{"formula": "ZnSe", "sg": "I-4m2", "case": "neutral Zn interstitial, under +1.2% of biaxial strain in the (001) plane, 32-atom cell", "xc": "PBEsol", "largest shift of a host atom [Å]": 0.127}